compound, symmetry, system, theory, remark, computed energy separation between the highest filled and lowest empty states [eV]
ordered In₀.₇₅Ga₀.₂₅Te₀.₅Se₀.₅, "P3m1, no. 156", "Te-site Bi (site 1 of 2), 1 in every 8 substituted", PBEsol+D3(BJ), "doubtful: the moment doesn't fit the electron count, so bands are partly filled on this k-mesh", 0.000